DFT results

r²SCAN+rVV10 with HSE06 band edges run on PdCoO2(01-15) deposited on Bi2Se3(0001) (remark: this method failed a lab check: a barrier's change between two metals on one substrate) finished: Schottky barrier to the valence band = 0.676 eV
r²SCAN+rVV10 run on RuAl(100) with an Ir3Si4(100) overlayer finished: W_sep = 6.37 J/m², minimum atom–atom distance between film and substrate = 2.31 Å, contact potential difference = 0.127 eV